Calculated properties

| Formula | Theory | Remark | Thermochemical threshold energy at 0 K [eV] |
|---|---|---|---|
| the gas-phase dissociative ionization e⁻ + AlH → Al + H⁺ + 2 e⁻ | ωB97M-V//ωB97X-D3(BJ) | not checked against measurements | 16.57 |